Q: What does HSE06 hybrid DFT give for the N-Ta pair (N_O–Ta_Hf) in baddeleyite-type HfO2 (charge -1, spin 1/2, on the O site with 4 Hf at a mean 2.20 Å, about C1 symmetry, nucleus: Hf with 6 O at 2.05 to 2.26 Å and 1 N at 2.12 Å, 3.34 Å from the atom with the most spin) (remark: hardly checked against measurements for such a metal; the isotropic part lacks core polarization)?
A: The isotropic ¹⁷⁷Hf hyperfine coupling a is 18.9 MHz and the axial ¹⁷⁷Hf hyperfine coupling b (A∥ = a + 2b) is -0.36 MHz.